First-principles data

Mo solute at the (112̄2)[11̄00] symmetrical tilt grain boundary in hcp Ru, Γ = 1/0.95 atoms/nm² / r2SCAN meta-GGA (remark: not checked against measurements; the host has moments that may be an artifact) / E_seg^FS (substitutional site in bulk Ru → as-cleaved surface site, negative = bound) 0.05 eV